We ran r2SCAN+rVV10 on Mn$_{2}$TlAsTe [P4/nmm] and found that its ρ$_{calc}$ is 6.75 g/cm3, its energy relative to the most stable decomposition products is 27 meV atom⁻¹ and its cohesive energy per atom is 3.36 eV per atom.
When Mg$_{3}$NiN [Pm$\bar{3}$m] is calculated with DFT (r2SCAN), the ρ$_{calc}$ is 3.37 g/cm3, the cohesive energy per atom is 3.16 eV per atom and the Fermi-level density of states is 0.399 per eV per atom.
When Co3Si [Fm-3m] (no spin) is calculated with DFT (r2SCAN), the ρ$_{calc}$ is 8.30 g/cm3, the cohesive energy per atom is 4.64 eV per atom and the Fermi-level density of states is 2.386 per eV per atom.
We ran DFT (r2SCAN) on Na$_{3}$Li$_{4}$Cu$_{2}$Cl$_{11}$ [P$\bar{1}$] and found that its ρ$_{calc}$ is 2.39 g/cm3 and its cohesive energy per atom is 3.22 eV per atom.
When brucite Mg(OH)2 [P-3m1] is calculated with r2SCAN+D3, the ρ$_{calc}$ is 2.48 g/cm3 and the energy relative to the most stable decomposition products is -20 meV atom⁻¹. Experimentally, it has a density of 2360 kg/m³ (brucite, 288 K).
When ThGe$_{2}$O$_{6}$ [P$\bar{3}$1m] is calculated with DFT (r2SCAN), the ρ$_{calc}$ is 7.32 g/cm3, the energy relative to the most stable decomposition products is 9 meV atom⁻¹ and the cohesive energy per atom is 6.02 eV per atom.
We ran DFT (r2SCAN) on Zr$_{5}$RuSb$_{3}$ [P6$_{3}$/mcm] and found that its ρ$_{calc}$ is 7.98 g/cm3, its energy relative to the most stable decomposition products is 55 meV atom⁻¹, its cohesive energy per atom is 5.43 eV per atom and its Fermi-level density of states is 0.94 per eV per atom.
When NaZnZr$_{2}$F$_{11}$ [C2/m] is calculated with DFT (PBE), the ρ$_{calc}$ is 3.59 g/cm3, the energy relative to the most stable decomposition products is -11 meV atom⁻¹ and the cohesive energy per atom is 5.17 eV per atom.
We ran DFT (r2SCAN) on MoN [P6$_{3}$/mmc] and found that its ρ$_{calc}$ is 9.14 g/cm3, its cohesive energy per atom is 5.71 eV per atom and its Fermi-level density of states is 0.34 per eV per atom. Experimentally, MoN (hexagonal) has a density of 9.2 g/cm³ (298 K).
We ran DFT (PBE) on NaCa$_{3}$NbN$_{4}$ [P$\bar{1}$] (no spin) and found that its ρ$_{calc}$ is 3.31 g/cm3 and its cohesive energy per atom is 4.85 eV per atom.
When Ba$_{2}$SiTe$_{4}$ [P2$_{1}$/m] is calculated with DFT (PBE), the ρ$_{calc}$ is 5.02 g/cm3, the energy relative to the most stable decomposition products is -16 meV atom⁻¹ and the cohesive energy per atom is 3.65 eV per atom. In experiments on Ba2SiTe4 (P21/m), the density is 5.22 g/cm³ (monoclinic).
We ran r2SCAN+D4 on P$_{4}$S$_{3}$Br$_{2}$ [P2$_{1}$/m] and found that its ρ$_{calc}$ is 2.52 g/cm3 and its energy relative to the most stable decomposition products is 62 meV atom⁻¹.